crystal  space group  functional  remark  bulk modulus B [GPa]
Cs4Cu2SbBi  Amm2  MACE-MPA-0 (machine-learned potential)  -  13
Sc2Hf5ZrN8  I4/mmm, tetragonal  PET-OMat-S (machine-learned potential)  -  240
Cd4HgS3Se2  R3m, rhombohedral  PET-MAD-S 1.6 (machine-learned potential)  -  54
Nb16CuPt  Cmmm  DFT-PBEsol  -  191
CdSn3Se4  R-3m, rhombohedral  PET-OMAD-S (machine-learned potential)  -  56
V2CdBr6  C2/m, monoclinic  rVV10  not the ground state  25
LaCoGeN  P4/nmm, tetragonal  MACE-MPA-0 (machine-learned potential)  -  116
Cd2Zn4STe4Se  Cm  PET-OMat-S (machine-learned potential)  -  43
Ti2Ag3AuGa2  P4mm, tetragonal  MACE-MPA-0 (machine-learned potential)  -  88
Ti6W3CoNi2  Cmmm, orthorhombic  PET-OMat-S (machine-learned potential)  -  167
Ti3Mo2Co  P4/mmm, tetragonal  DFT-PBEsol  -  184
YSc2AlInN5  C2/m, monoclinic  SevenNet-0 (machine-learned potential)  -  186
VPt12Zn3  P4/mmm, tetragonal  PET-OMat-S (machine-learned potential)  -  207
Rb2ZrBr6  Fm-3m, cubic  DFT-PBEsol  -  13
Ta8Ni3Pt  P422  EAM (force field)  -  168
Hg2Al5In3Sb8Te2  Pm, monoclinic  PET-OMAD-S (machine-learned potential)  -  45